Computed values

hydroxylated monoclinic ZrO2(001), with 7.5 bridging OH per nm², C atom (in C4H10AlO; bonded to H, O and 2 C) of the adsorbed product of the step O-H* + AlMe2(OiPr) → O-AlMe(OiPr)* + CH4, coverage 0.93 per nm² by r²SCAN ΔSCF on r²SCAN+rVV10 geometries (remark: not checked against measurements; the product may have lower forms) => carbon 1s core-electron binding energy shift (ΔCEBE) relative to C bonded to H, O and 2 C in gaseous (CH3)2AlOCH(CH3)2 -0.94 eV, initial-state part of the C 1s shift (relative to C bonded to H, O and 2 C in gaseous AlMe2(OiPr)) 0.25 eV, final-state (screening) contribution to the C 1s core-level binding-energy shift relative to C bonded to H, O and 2 C in gaseous AlMe2(OiPr) -1.19 eV
bare Mo(110), C atom (bonded to 3 H and C) of intact adsorbed Si(nPr)(OMe)3, coverage 0.65 per nm² by RPBE ΔSCF on r²SCAN+rVV10 geometries (remark: not checked against measurements; at best metastable, as a reacted form is lower; a charge-transfer final state, so the main line may lie higher) => core-level C 1s binding-energy shift (relative to C bonded to 3 H and C in gaseous Si(nPr)(OMe)3, after adding the adsorbate-free surface's work function) 0.45 eV
clean Al(111), C atom (in CO; bonded to O, and to Al of the surface) of the adsorbed product of the step Ni(CO)4 → Ni(CO)3* + CO*, coverage 0.91 per nm² by RPBE ΔSCF on r²SCAN+rVV10 geometries (remark: not checked against measurements; the product may have lower forms) => C 1s CLS with the bare substrate's work function added, vs. gaseous Ni(CO)4 (C site bonded to O and Ni) -4.16 eV
SiO2/4H-SiC(11-20), C atom (bonded to 1 C at 1.56 Å and 3 Si at 1.92 to 1.95 Å; 1.7 Å from the defect's centre; 2.4 Å into the 4H-SiC from the interface) at a Si vacancy (charge +1; spin moment 1 μB; 3.8 Å into the 4H-SiC from the interface) in a stack by r²SCAN ΔSCF on HSE06 geometries (remark: atoms' shifts narrowly missed their lab check; one small model of the interface; the mean of any spin-split line; atoms move off their sites) => change in the same atom's C 1s binding energy on introducing the defect 1.06 eV
bare Ru(0001), C atom (bonded to 3 H and C; one of 12 alike) of intact adsorbed Hf(OtBu)4, coverage 0.63 per nm² by r²SCAN ΔSCF on r²SCAN+rVV10 geometries (remark: not checked against measurements) => core-level C 1s binding-energy shift (relative to C bonded to 3 H and C in gaseous Hf(OtBu)4, after adding the adsorbate-free surface's work function) -0.57 eV, initial-state part of the C 1s shift (relative to C bonded to 3 H and C in gaseous Hf(OtBu)4, after adding the adsorbate-free surface's work function) 1.71 eV, final-state (screening) part of the C 1s shift (relative to C bonded to 3 H and C in gaseous Hf(OtBu)4, after adding the adsorbate-free surface's work function) -2.28 eV
hydroxylated α-Al2O3(0001), with 15.3 bridging OH per nm², C atom (in C4H10AlO; bonded to 3 H and C; one of 2 alike) of the adsorbed product of the step O-AlEt2* + H2O2 → O-AlEt(OEt)* + H2O (earlier: AlEt3 monomer binds at O-H and loses Et as C2H6), coverage 0.73 per nm² by HSE06 ΔSCF on r²SCAN+rVV10 geometries (remark: not checked against measurements; the product may have lower forms) => C 1s CLS (zero at C attached to 3 H and C in gas-phase AlEt3) -1.53 eV
bare Ir(111), C atom (bonded to H and 2 C, and to Ir of the surface; C-C 1.44 to 1.48 Å, C-surface Ir 2.16 Å) of intact adsorbed Ir(acac)3, coverage 0.63 per nm² by r²SCAN ΔSCF on r²SCAN+rVV10 geometries (remark: not checked against measurements) => core-level C 1s binding-energy shift (relative to C bonded to H and 2 C in gaseous Ir(acac)3, after adding the adsorbate-free surface's work function) 0.51 eV, initial-state part of the C 1s shift (relative to C bonded to H and 2 C in gaseous Ir(acac)3, after adding the adsorbate-free surface's work function) 2.90 eV, final-state (screening) part of the C 1s shift (relative to C bonded to H and 2 C in gaseous Ir(acac)3, after adding the adsorbate-free surface's work function) -2.39 eV
clean C54 TiSi2(001) surface, C atom (bonded to 3 H and N; one of 6 alike) of intact adsorbed HfCp(NMe2)3, coverage 0.64 per nm² by PBEsol ΔSCF on r²SCAN+rVV10 geometries (remark: not checked against measurements; the thin slab distorts; the surface is metastable, as it has a lower form; partly dissociated, with a bond stretched by over 18%; at best metastable, as a reacted form is lower) => ΔBE(C 1s) vs. C bonded to 3 H and N in HfCp(NMe2)3(g) (adsorbate-free surface work function added) -1.28 eV
α-cristobalite SiO2(101) with 4.9 Q³ silanols/nm², C atom (in C9H22N3, which has no bond to the surface; bonded to 3 H and C; one of 4 alike) of reacted N,N'-diisopropyl-N'',N''-dimethylguanidine (turned into C9H22N3 (with H from the slab, with no bond to the surface)), coverage 0.61 per nm² by r²SCAN ΔSCF on r²SCAN+rVV10 geometries (remark: not checked against measurements; other products may be lower) => core-level C 1s binding-energy shift (relative to C bonded to 3 H and C in gaseous Hguan, a mean over 4 such atoms) 0.64 eV, initial-state part of the C 1s shift (relative to C bonded to 3 H and C in gaseous Hguan, a mean over 4 such atoms) 1.17 eV, final-state (screening) part of the C 1s shift (relative to C bonded to 3 H and C in gaseous Hguan, a mean over 4 such atoms) -0.53 eV
clean W(110), C atom (in CH3; bonded to 3 H, and to 3 W of the surface) of the adsorbed product of the step GaMe3 → GaMe2* + Me*, coverage 0.88 per nm² by r²SCAN ΔSCF on r²SCAN+rVV10 geometries (remark: not checked against measurements; the product may have lower forms) => chemical shift ΔE_b of the C 1s core level, vacuum-referenced by adding the adsorbate-free surface's work function, relative to C bound to 3 H and Ga in an isolated Ga(CH3)3 molecule -0.22 eV, initial-state part of the C 1s shift (relative to C bonded to 3 H and Ga in gaseous GaMe3, after adding the adsorbate-free surface's work function) 2.83 eV, final-state (screening) part of the C 1s shift (relative to C bonded to 3 H and Ga in gaseous GaMe3, after adding the adsorbate-free surface's work function) -3.05 eV
clean Cu(111), C atom (in C2H5N; bonded to 2 H and N) of the adsorbed product of the step NMe2* → MeN=CH2* + H* (earlier: NMe2 is adsorbed alone), coverage 1.14 per nm² by RPBE ΔSCF on r²SCAN+rVV10 geometries (remark: not checked against measurements; the product may have lower forms) => core-level C 1s binding-energy shift (relative to C bonded to 3 H and N in gaseous HNMe2, after adding the adsorbate-free surface's work function) -1.85 eV
(0001) surface of β-Si3N4 with NH2 and NH coverages of 6.0 and 6.0 nm⁻², C atom (in a molecule with no bond to the surface; bonded to 3 H and C; one of 6 alike) of intact adsorbed 2,2,6,6-tetramethyl-3,5-heptanedione (enol), coverage 0.67 per nm² by HSE06 ΔSCF on r²SCAN+rVV10 geometries (remark: not checked against measurements) => core-level C 1s binding-energy shift (relative to C bonded to 3 H and C in gaseous Hthd, a mean over 6 such atoms) -1.15 eV
bare Pt(111), C atom (in CO; bonded to O, and to 3 Pt of the surface) of the adsorbed product of the step CCTBA → CO* + C11H10Co2O5* (CCTBA dissociates at its Co-C bond), coverage 0.94 per nm² by RPBE ΔSCF on r²SCAN+rVV10 geometries (remark: not checked against measurements; the program warned about the relaxation's electronic state; the product may have lower forms) => core-level C 1s binding-energy shift (relative to C bonded to O and Co in gaseous CCTBA, a mean over 6 such atoms, after adding the adsorbate-free surface's work function) -1.68 eV
hydroxylated anatase TiO2(001), with 4.7 terminal OH per nm², C atom (bonded to 3 H and N; one of 2 alike) of intact adsorbed 1,3-dimethylimidazol-2-ylidene, coverage 0.78 per nm² by r²SCAN ΔSCF on r²SCAN+rVV10 geometries (remark: not checked against measurements; the real surface's full reconstruction is left out; at best metastable, as a reacted form is lower) => core-level C 1s binding-energy shift (relative to C bonded to 3 H and N in gaseous IMe) -0.35 eV, initial-state part of the C 1s shift (relative to C bonded to 3 H and N in gaseous IMe) 0.94 eV, final-state (screening) part of the C 1s shift (relative to C bonded to 3 H and N in gaseous IMe) -1.29 eV
bare θ-TaN(0001), ending in Ta, C atom (in C2H5O; bonded to 3 H and C) of reacted EtOH (split into C2H5O (on Ta) and H (on Ta)), coverage 1.12 per nm² by r²SCAN ΔSCF on r²SCAN+rVV10 geometries (remark: not checked against measurements; the surface is metastable, as it has a lower form; other products may be lower) => core-level C 1s binding-energy shift (relative to C bonded to 3 H and C in gaseous EtOH, after adding the adsorbate-free surface's work function) -0.67 eV, initial-state part of the C 1s shift (relative to C bonded to 3 H and C in gaseous EtOH, after adding the adsorbate-free surface's work function) 1.50 eV, final-state (screening) part of the C 1s shift (relative to C bonded to 3 H and C in gaseous EtOH, after adding the adsorbate-free surface's work function) -2.17 eV
bare AlN(10-10) surface, C atom (bonded to 3 H and N; one of 4 alike) of intact adsorbed Hf(NEtMe)4, coverage 0.59 per nm² by HSE06 ΔSCF on r²SCAN+rVV10 geometries (remark: not checked against measurements; partly dissociated, with a bond stretched by over 18%; at best metastable, as a reacted form is lower) => core-level shift of C 1s, referenced to C bonded to 3 H and N in isolated Hf(NEtMe)4, mean of 4 such atoms -0.51 eV
hydroxyl-covered monoclinic HfO2(-111) with OH densities of 2.3 nm⁻² (terminal) and 2.3 nm⁻² (bridging), C atom (in C4H13N2OSn; bonded to 3 H and N; one of 4 alike) of the adsorbed product of the step O-Sn(NMe2)3* + H2O → O-Sn(NMe2)2(OH)* + HNMe2 (earlier: Sn(NMe2)4 binds at O-H and loses NMe2 as HNMe2), coverage 0.76 per nm² by r²SCAN ΔSCF on r²SCAN+rVV10 geometries (remark: not checked against measurements; the product may have lower forms) => ΔBE(C 1s) relative to C bound to 3 H and N in TDMASn vapor -0.13 eV, initial-state C 1s binding-energy shift vs. C bound to 3 H and N in gas-phase TDMASn 0.60 eV, ΔE_FS, final-state part of the C 1s CLS referenced to C bound to 3 H and N in gaseous Sn(N(CH3)2)4 -0.73 eV
clean Ta(110), C atom (in C14H17Ru; bonded to H, 2 C and Ru; one of 4 alike) of reacted Ru(EtCp)2 (split into C14H17Ru (on Ta) and H (on Ta)), coverage 0.81 per nm² by r²SCAN ΔSCF on r²SCAN+rVV10 geometries (remark: not checked against measurements; other products may be lower; a charge-transfer final state, so the main line may lie higher) => core-level C 1s binding-energy shift (relative to C bonded to H, 2 C and Ru in gaseous Ru(EtCp)2, a mean over 8 such atoms, after adding the adsorbate-free surface's work function) -0.36 eV, final-state (screening) part of the C 1s shift (relative to C bonded to H, 2 C and Ru in gaseous Ru(EtCp)2, a mean over 8 such atoms, after adding the adsorbate-free surface's work function) -2.12 eV
4H-SiC (space group P63mc), interstitial C next to interstitial O, 4H polytype, charge -2, on the C site with 4 Si at 1.88 to 1.90 Å, atom: C with 1 O at 1.44 Å, 1 C at 1.47 Å and 2 Si at 1.74 to 1.88 Å, part of the defect by PBEsol ΔSCF on r²SCAN geometries (remark: such values missed their lab check) => C 1s core-level binding energy shift relative to the average over C sites in the perfect crystal 0.01 eV
hydroxylated w-ZnO(0001) with a bridging OH coverage of 5.6 nm⁻², C atom (in C2H7InNO; bonded to 3 H and N; one of 2 alike) of the adsorbed product of the step O-In(NMe2)2* + H2O → O-In(NMe2)(OH)* + HNMe2 (earlier: In(NMe2)3 monomer binds at O-H and loses NMe2 as HNMe2), coverage 0.92 per nm² by PBEsol ΔSCF on r²SCAN+rVV10 geometries (remark: not checked against measurements; the slab has an unscreened polarization field; the product may have lower forms) => core-level C 1s binding-energy shift (relative to C bonded to 3 H and N in gaseous In(NMe2)3) -2.17 eV
bare MgO(100) surface, C atom (in C2H6Al; bonded to 3 H and Al; one of 2 alike) of the adsorbed product of the step AlMe3 → AlMe2* + Me*, coverage 0.71 per nm² by HSE06 ΔSCF on r²SCAN+rVV10 geometries (remark: not checked against measurements; the product may have lower forms) => C 1s photoelectron binding-energy shift ΔE_b, taking C bonded to 3 H and Al in gaseous (CH3)3Al as zero -1.89 eV
uncovered (100) face of Si0.5Ge0.5, reconstructed into asymmetric dimers with primitive (2×2) periodicity, C atom (in C2H6Ga; bonded to 3 H and Ga; one of 2 alike) of reacted GaMe3 (split into C2H6Ga (on Ge) and CH3 (on Si)), coverage 0.82 per nm² by HSE06 ΔSCF on r²SCAN+rVV10 geometries (remark: not checked against measurements; one random arrangement of the alloy; other products may be lower) => ΔE_B(C 1s) relative to gas-phase TMGa (C bound to 3 H and Ga) -0.83 eV
clean Pd(111), C atom (bonded to N and 2 C, and to Pd of the surface) of intact adsorbed aniline, coverage 0.95 per nm² by RPBE ΔSCF on r²SCAN+rVV10 geometries (remark: not checked against measurements) => core-level C 1s binding-energy shift (relative to C bonded to N and 2 C in gaseous aniline, after adding the adsorbate-free surface's work function) -0.61 eV
bare Rh(111), C atom (in C8H13Pt; bonded to 3 C and Pt) of the adsorbed product of the step Pt(MeCp)Me3 → Pt(MeCp)Me2* + Me*, coverage 1.01 per nm² by r²SCAN ΔSCF on r²SCAN+rVV10 geometries (remark: not checked against measurements; the product may have lower forms; a charge-transfer final state, so the main line may lie higher) => core-level C 1s binding-energy shift (relative to C bonded to 3 C and Pt in gaseous Pt(MeCp)Me3, after adding the adsorbate-free surface's work function) -1.36 eV, final-state (screening) part of the C 1s shift (relative to C bonded to 3 C and Pt in gaseous Pt(MeCp)Me3, after adding the adsorbate-free surface's work function) -2.70 eV
fully Cl-covered Si(111) (one terminal Cl per top Si), C atom (in CH3; bonded to 3 H, and to Si of the surface) of reacted AlMe2(OiPr) (split into C4H10AlClO (with Cl from the slab, with no bond to the surface) and CH3 (on Si)), coverage 0.87 per nm² by PBEsol ΔSCF on r²SCAN+rVV10 geometries (remark: not checked against measurements; other products may be lower) => C 1s photoelectron binding-energy shift ΔE_b, taking C bonded to 3 H and Al in gaseous Me2Al(O-i-Pr) as zero -0.78 eV